First-principles data

Task: estimate the DFT-r2SCAN result for orthorhombic Sr2Fe4GeP3 (space group Amm2, no. 38).
Answer: volume per atom 18.3 A^3/atom

Q: What does DFT-r2SCAN give for monoclinic Zr4Co3Rh (space group Pm, no. 6)?
A: The volume per atom is 16.7 A^3/atom.

Task: estimate the DFT-r2SCAN result for tetragonal Ti2Ni2Pt2ZnAl (space group P-4m2, no. 115).
Answer: volume per atom 13.8 A^3/atom

Q: What does DFT-r2SCAN give for Ce3Th2PaN6 (space group C2/m)?
A: The volume per atom is 16.7 A^3/atom.

Task: estimate the DFT-r2SCAN result for monoclinic KNa2CrH6 (space group P2_1/c, no. 14).
Answer: volume per atom 12.8 A^3/atom

Q: What does DFT-r2SCAN give for orthorhombic ScTi2In (space group Cmcm, no. 63)?
A: The volume per atom is 20.2 A^3/atom.

Task: estimate the DFT-r2SCAN result for tetragonal La2CoRuSi2 (space group P-4m2, no. 115).
Answer: volume per atom 20.7 A^3/atom

Task: estimate the DFT-r2SCAN result for tetragonal La2Pt4SbAs3 (space group P-4m2, no. 115).
Answer: volume per atom 20.7 A^3/atom